Calculated properties

ZrCo2P2 [P-3m1], uniaxial strain ∥ [11-20]: +1%; LAK; density of states within about 0.2 eV of the Fermi level: 0.815 states/eV per atom
Ti4C3 [C2/m], constrained to the V4C3 lattice; r²SCAN; density of states within about 0.2 eV of the Fermi level: 0.291 states/eV per atom